Within r2SCAN meta-GGA, a Ga atom (bonded to 4 O; to 5 O without the defect; 2.09 Å from the defect) at an O vacancy holding two H (charge +2; as one H on metal and a hydroxyl; the missing O was bonded to 1 In and 2 Ga; nearest metals Ga at 1.9 Å, Ga at 2.1 Å, In at 2.3 Å, Zn at 2.9 Å and Zn at 3.1 Å) in a-InGaZnO<sub>4</sub> (remark: such values missed their lab check; a learned potential made the glass; includes a lasting rearrangement of the glass) is found to have a ⁷¹Ga C_Q of 20.1 MHz and a quadrupolar asymmetry of 0.54. A Ga atom (bonded to 6 O; to 5 O without the defect; 3.77 Å from the defect) at an O vacancy holding one H (charge +1; as H on metal; the missing O was bonded to 3 Ga; nearest metals Ga at 1.9 Å, Ga at 2.2 Å, Ga at 2.3 Å, Ga at 3.3 Å and Ga at 3.7 Å) in a-Ga<sub>2</sub>O<sub>3</sub> was studied in LAK on r2SCAN geometries (remark: such values missed their lab check; a learned potential made the glass), where its ⁷¹Ga C_Q equals 28.4 MHz. A Ga atom (bonded to 4 O; 3.57 Å from the defect) at an O vacancy (charge 0; the missing O was bonded to 3 Ga; nearest metals Ga at 1.4 Å, Ga at 1.6 Å, Ga at 2.3 Å, Ga at 3.4 Å and Zn at 3.4 Å) in amorphous gallium zinc oxide with an atomic Ga:Zn ratio of 2:1 was studied in r2SCAN meta-GGA (remark: such values missed their lab check; a learned potential made the glass), where its ⁷¹Ga C_Q equals -10.3 MHz and its quadrupolar asymmetry equals 0.20. Within r2SCAN with semicore states, a Ga atom (bonded to 4 O at 1.81 to 1.87 Å) in amorphous In-Ga-Zn oxide (In:Ga:Zn = 1:1:2) (defect-free, quenched sample 1) (remark: such values missed their lab check; a learned potential made the glass) is found to have a ⁷¹Ga C_Q of -10.7 MHz. A Ga atom (bonded to 5 O; 2.24 Å from the defect) at an O vacancy (charge +2; the missing O was bonded to 2 In and 2 Ga; nearest metals In at 2.2 Å, Ga at 2.2 Å, Ga at 2.3 Å, In at 2.4 Å and In at 3.0 Å) in amorphous In-Ga-Zn oxide (In:Ga:Zn = 3:2:1) was studied in LAK on r2SCAN geometries (remark: such values missed their lab check; a learned potential made the glass; includes a lasting rearrangement of the glass), where its ⁷¹Ga C_Q equals 16.6 MHz. A Ga atom (bonded to 4 O; 3.18 Å from the defect) at interstitial H (charge +1; as a hydroxyl; nearest metals Ga at 2.3 Å, Zn at 2.4 Å, Ga at 2.5 Å, Zn at 2.7 Å and Ga at 2.9 Å) in amorphous In-Ga-Zn oxide (In:Ga:Zn = 1:2:1) was studied in r2SCAN meta-GGA (remark: such values missed their lab check; a learned potential made the glass), where its ⁷¹Ga C_Q equals -24.6 MHz and its quadrupolar asymmetry equals 0.35. A Ga atom (bonded to 4 O at 1.82 to 1.91 Å) in amorphous gallium zinc oxide with an atomic Ga:Zn ratio of 1:5 (undefected host, quenched structure no. 1) was studied in r2SCAN meta-GGA (remark: such values missed their lab check; a learned potential made the glass), where its ⁷¹Ga C_Q equals 17.7 MHz and its quadrupolar asymmetry equals 0.82. Within LAK on r2SCAN geometries, a Ga atom (bonded to 4 O; 3.81 Å from the defect) at interstitial H (charge -1; as a hydroxyl; nearest metals Ga at 2.6 Å, Zn at 2.7 Å, Ga at 3.1 Å, Ga at 3.2 Å and Ga at 3.3 Å) in amorphous Ga-Zn oxide (Ga:Zn = 5:1) (remark: such values missed their lab check; a learned potential made the glass; metals trap two of the electrons, and in HSE06 such forms are almost never as stable as charge +1; includes a lasting rearrangement of the glass) is found to have a ⁷¹Ga C_Q of 14.4 MHz.